Computed values

Task: estimate the r²SCAN result for the (001) facet of NbTa₂N in P4/nmm (slab: large).
Answer: adsorption energy E_ads of H at the r2SCAN level 0.29 eV, adsorption energy E_ads of N at the r2SCAN level 0.96 eV and difference in adsorption energies (H minus N) at the r²SCAN level -0.67 eV

Q: What does r²SCAN give for the (110) surface of AlWCl8 in Cmcm?
A: The adsorption energy E_ads of H at the r2SCAN level is 0.85 eV, the adsorption energy E_ads of S at the r2SCAN level is 0.90 eV and the difference in adsorption energies (H minus S) at the r²SCAN level is -0.06 eV.

Task: estimate the r²SCAN result for ZrTaSi in Pnma.
Answer: adsorption energy E_ads of H at the r2SCAN level -1.41 eV

Task: estimate the r²SCAN result for Ti₅ScN₄ in C2/m.
Answer: adsorption energy E_ads of H at the r2SCAN level -1.00 eV

Q: What does r²SCAN give for the (112) facet of Fe₂GdGeC in Cmcm?
A: The adsorption energy E_ads of H at the r2SCAN level is -0.948 eV, the energy of adsorption of CO (r²SCAN meta-GGA) is -2.28 eV and the r²SCAN adsorption energy difference ΔE_H − ΔE_CO is 1.33 eV.

Q: What does r²SCAN give for the (112̄0) facet of Mo₂TaTi₂ in R3̄m?
A: The adsorption energy E_ads of H at the r2SCAN level is -1.12 eV, the energy of adsorption of OH (r²SCAN meta-GGA) is -2.478 eV and the r²SCAN adsorption energy difference ΔE_H − ΔE_OH is 1.36 eV.

Task: estimate the r²SCAN result for the (011) facet of MnP-type PtGe.
Answer: adsorption energy E_ads of H at the r2SCAN level -0.245 eV, energy of adsorption of CO (r²SCAN meta-GGA) -0.68 eV and r²SCAN adsorption energy difference ΔE_H − ΔE_CO 0.44 eV

Task: estimate the r²SCAN result for GaTi₂Si₃ in Amm2.
Answer: adsorption energy E_ads of H at the r2SCAN level -0.32 eV, energy of adsorption of OH (r²SCAN meta-GGA) -1.438 eV and r²SCAN adsorption energy difference ΔE_H − ΔE_OH 1.11 eV

Task: estimate the r²SCAN result for the (112̄1) facet of FeTiP in P6̄2m.
Answer: adsorption energy E_ads of H at the r2SCAN level -1.052 eV

Q: What does r²SCAN give for the (010) facet of post-perovskite IrCaO₃ (slab: large)?
A: The adsorption energy E_ads of H at the r2SCAN level is -0.89 eV, the energy of adsorption of CH₃ (r²SCAN meta-GGA) is 0.65 eV and the r²SCAN adsorption energy difference ΔE_H − ΔE_CH₃ is -1.54 eV.

Task: estimate the r²SCAN result for Ga₂Pd₁₃ in C2/m (slab: large).
Answer: adsorption energy E_ads of H at the r2SCAN level -0.67 eV, adsorption energy E_ads of S at the r2SCAN level -1.65 eV and difference in adsorption energies (H minus S) at the r²SCAN level 0.98 eV

Q: What does r²SCAN give for the (0001) facet of Ni₆MnHf in P6₃/mmc?
A: The adsorption energy E_ads of H at the r2SCAN level is -0.90 eV, the energy of adsorption of CO (r²SCAN meta-GGA) is -2.205 eV and the r²SCAN adsorption energy difference ΔE_H − ΔE_CO is 1.30 eV.

Task: estimate the r²SCAN result for the (213̄1) facet of V₃AsTe₃ in P6₃/m.
Answer: adsorption energy E_ads of H at the r2SCAN level -0.22 eV, adsorption energy E_ads of S at the r2SCAN level -1.18 eV and difference in adsorption energies (H minus S) at the r²SCAN level 0.96 eV

Q: What does r²SCAN give for the (111) facet of Ru₂GdB₂ in Fddd (slab: large)?
A: The adsorption energy E_ads of H at the r2SCAN level is -0.98 eV, the energy of adsorption of CO (r²SCAN meta-GGA) is -2.725 eV and the r²SCAN adsorption energy difference ΔE_H − ΔE_CO is 1.74 eV.

Task: estimate the r²SCAN result for the (211) facet of Pd₂GdO₄ in I4₁/a.
Answer: adsorption energy E_ads of H at the r2SCAN level -2.233 eV

Task: estimate the r²SCAN result for the (101̄0) facet of Sn₃Zr₅C in P6₃/mcm.
Answer: adsorption energy E_ads of H at the r2SCAN level -0.85 eV

Q: What does r²SCAN give for the (110) facet of CuAl2-type In₂Ag?
A: The adsorption energy E_ads of H at the r2SCAN level is 0.32 eV, the energy of adsorption of OOH (r²SCAN meta-GGA) is 3.263 eV and the r²SCAN adsorption energy difference ΔE_H − ΔE_OOH is -2.94 eV.

Q: What does r²SCAN give for the (202̄1) facet of Al₃Ta₄ in P6/mmm?
A: The adsorption energy E_ads of H at the r2SCAN level is -0.978 eV.

Task: estimate the r²SCAN result for the (023) facet of Pt₅Ge in C2/m.
Answer: adsorption energy E_ads of H at the r2SCAN level -0.51 eV, adsorption energy E_ads of O at the r2SCAN level 1.28 eV and difference in adsorption energies (H minus O) at the r²SCAN level -1.80 eV

Task: estimate the r²SCAN result for the (101̄1) facet of FeMn₃Si₄ in R3.
Answer: adsorption energy E_ads of H at the r2SCAN level -0.26 eV, adsorption energy E_ads of N at the r2SCAN level -0.48 eV and difference in adsorption energies (H minus N) at the r²SCAN level 0.22 eV

Task: estimate the r²SCAN result for the (011) facet of Ni₃CoSi₄ in Pm.
Answer: adsorption energy E_ads of H at the r2SCAN level -0.70 eV, energy of adsorption of NH₂ (r²SCAN meta-GGA) -1.13 eV and r²SCAN adsorption energy difference ΔE_H − ΔE_NH₂ 0.43 eV

Q: What does r²SCAN give for the (102) surface of Cu3PSe4 in I-42m (slab: large)?
A: The adsorption energy E_ads of H at the r2SCAN level is -0.424 eV.

Task: estimate the r²SCAN result for the (100) facet of spinel Cr₂CuTe₄.
Answer: adsorption energy E_ads of H at the r2SCAN level 0.00 eV

Task: estimate the r²SCAN result for the (100) surface of rock-salt TiN in Fm-3m.
Answer: adsorption energy E_ads of H at the r2SCAN level 0.25 eV

Q: What does r²SCAN give for Fe3AlSi2 in P4/mmm?
A: The adsorption energy E_ads of H at the r2SCAN level is -0.765 eV, the energy of adsorption of CO (r²SCAN meta-GGA) is -2.42 eV and the r²SCAN adsorption energy difference ΔE_H − ΔE_CO is 1.66 eV.

Task: estimate the r²SCAN result for the (0001) facet of Tl₂Pd₃Se₂ in R3̄m.
Answer: adsorption energy E_ads of H at the r2SCAN level 0.02 eV, adsorption energy E_ads of S at the r2SCAN level -0.056 eV and difference in adsorption energies (H minus S) at the r²SCAN level 0.07 eV

Task: estimate the r²SCAN result for the (0001) surface of Zr3TiFe8 in R3m.
Answer: adsorption energy E_ads of H at the r2SCAN level -0.82 eV, adsorption energy E_ads of S at the r2SCAN level -3.56 eV and difference in adsorption energies (H minus S) at the r²SCAN level 2.74 eV

Task: estimate the r²SCAN result for the (010) facet of CrV₅ in Cmmm.
Answer: adsorption energy E_ads of H at the r2SCAN level -1.09 eV, adsorption energy E_ads of N at the r2SCAN level -3.03 eV and difference in adsorption energies (H minus N) at the r²SCAN level 1.94 eV

Task: estimate the r²SCAN result for the (110) surface of SrMg8Ag4 in I4/mmm.
Answer: adsorption energy E_ads of H at the r2SCAN level -0.35 eV

Q: What does r²SCAN give for the (001) facet of ZnMn₂N in Cmcm (slab: large)?
A: The adsorption energy E_ads of H at the r2SCAN level is -0.50 eV, the adsorption energy E_ads of N at the r2SCAN level is -0.26 eV and the difference in adsorption energies (H minus N) at the r²SCAN level is -0.24 eV.

Q: What does r²SCAN give for the (110) facet of Tl₂Pd in I4/mcm?
A: The adsorption energy E_ads of H at the r2SCAN level is -0.18 eV, the adsorption energy E_ads of S at the r2SCAN level is -0.895 eV and the difference in adsorption energies (H minus S) at the r²SCAN level is 0.72 eV.

Task: estimate the r²SCAN result for the (001) facet of beta′-MoO₃.
Answer: adsorption energy E_ads of H at the r2SCAN level -0.76 eV